When a single Co adatom on Co(0001) under 3% of biaxial tension is calculated with RPBE, the minimum adatom–Co distance in the ground-state adsorption geometry is 2.28 Å, the vertical adatom height in the most favourable adsorption site, referenced to the clean surface's outermost atom is 1.69 Å, the net Bader charge at the lowest-energy adsorption site is 0.03 e, the adatom local spin magnetic moment, magnitude, by Hirshfeld analysis at the energetically most favorable site is 2.16 μ_B and the relative energy of the hcp site with respect to the fcc site is -0.108 eV.